{"formula": "N_O-F complex near the a-SiO2/a-InGaZnO4 interface", "case": "1.3 Å into the a-InGaZnO4 from interface 1", "xc": "DFT-r2SCAN", "remark": "one site in one model; one charge is only metastable; the glass itself may hold the carrier; includes a wider rearrangement of the stack; an unsure charge correction; its depth differs with its charge; the same calculation in HSE06 missed its lab check", "transition level above valence band of amorphous InGaZnO4 (+2/+1) [eV]": 1.74, "transition level above valence band of amorphous InGaZnO4 (+2/-2) [eV]": 1.53, "transition level above valence band of amorphous InGaZnO4 (+1/0) [eV]": 2.10}